* TaPt4S6Se4 (space group P3m1, no. 156): BEEF-vdW (remark: doubtful: it includes the strain energy of another functional's geometry) heat of formation -0.43 eV per atom
* WMoSSe2Te (space group P3m1, no. 156): DFT-LDA (remark: doubtful: it includes the strain energy of another functional's geometry) heat of formation -0.58 eV per atom
* intermetallic CaPt4Ag (space group F-43m, no. 216): r2SCAN meta-GGA heat of formation -0.60 eV per atom
* VMoGe3As (space group Cm, no. 8): r2SCAN meta-GGA heat of formation -0.11 eV per atom
* intermetallic FeIr3 (space group Cmcm, no. 63): PET-OMat-S (machine-learned potential) heat of formation -0.05 eV per atom
* Hg6SSeTe4 (space group P3m1, no. 156): MACE-MPA-0 (machine-learned potential) heat of formation -0.16 eV per atom
* intermetallic IrCu7 (space group P4/mmm, no. 123): PET-OMat-S (machine-learned potential) heat of formation 0.05 eV per atom
* Zr3PO (space group R3, no. 146), R3 site ordering, fraction of unlike pairs = 62%: optPBE-vdW (remark: doubtful: it includes the strain energy of another functional's geometry) heat of formation -1.54 eV per atom
* AgCu2PSe4 (space group P-42m, no. 111): DFT (PBEsol) heat of formation 0.06 eV per atom
* CoCN2 (space group P63/mmc, no. 194): DFT (PBEsol) heat of formation 0.21 eV per atom
* palladium niobium sulfide (Pd3Nb2S8) (space group P-3m1, no. 164): r2SCAN+D3(BJ) heat of formation -0.74 eV per atom
* strontium titanium platinum oxide (Sr2TiPtO6) (space group I4/m, no. 87): DFT-LDA (remark: doubtful: it includes the strain energy of another functional's geometry) heat of formation -2.72 eV per atom
* molybdenum nickel gallium carbide (Mo4NiGaC2) (space group P-6m2, no. 187): SevenNet-0 (machine-learned potential) heat of formation -0.12 eV per atom
* intermetallic YAgAl (space group Pnma, no. 62): DFT (PBEsol) heat of formation -0.46 eV per atom
* C28H10F8S4 (space group P21/c): r2SCAN+D3(BJ)+SOC heat of formation -0.30 eV per atom
* gallium aluminum antimonide (Ga4AlSb5) (space group Cm, no. 8): PET-MAD-S 1.6 (machine-learned potential) heat of formation -0.24 eV per atom
* ZrV3S5Te3 (space group P3m1): r2SCAN+D3(BJ) heat of formation -0.90 eV per atom
* intermetallic TiFePtZn (space group F-43m, no. 216): OFR2 (remark: doubtful: it includes the strain energy of another functional's geometry) heat of formation -0.50 eV per atom
* Li2CdGeSe2Te2 (space group Fmm2): DFT (PBEsol) heat of formation -0.57 eV per atom
* In4Al2PSb5 (space group P3m1, no. 156): r2SCAN meta-GGA heat of formation -0.21 eV per atom
* Au2GaSe3 (space group Cc): HSE06 hybrid DFT (remark: doubtful: it includes the strain energy of another functional's geometry) heat of formation -0.21 eV per atom
* intermetallic Co3Ru7 (space group C2/m, no. 12): r2SCAN meta-GGA (remark: doubtful: it includes the strain energy of another functional's geometry) heat of formation 0.24 eV per atom
* In2Ga2BSb5 (space group R3m): DFT (PBEsol) heat of formation 0.15 eV per atom
* NiO2F (space group C2221): DFT (PBEsol) heat of formation -0.76 eV per atom